Ni3Sc2Ge in R-3m by r2SCAN meta-GGA -> mean Sc Bader volume 10.8 Å³, mean Ni Bader volume 15.2 Å³, mean Ge Bader volume 17.2 Å³
AlAgY2 in P4/mmm by r2SCAN meta-GGA -> theoretical VBM–CBM gap 0.00 eV
Pd12CuZn3 in P4/mmm by r2SCAN meta-GGA -> bare intraband plasma frequency ħω_p 5.55 eV, minimum Drude plasma frequency over polarization directions 5.36 eV, −ε_1/ε_2 at 633 nm 0.60, solar absorptance of an opaque sample 29 %, visible transmittance T_vis at a film thickness of 10 nm 25 %, energy width ΔE of the hyperbolic window 0.00 eV
TiFeKS3 in Cmcm by r2SCAN meta-GGA -> electron DOS mass m_de 3.5 m_0, effective density of states in the conduction band at 300 K 1.7e+20 cm⁻³, separation between the lowest conduction band and the next one of the same spin 0.00 eV, hole effective mass 1.2 m_0, hole density-of-states effective mass 5.0 m_0, N_V (300 K) 2.8e+20 cm⁻³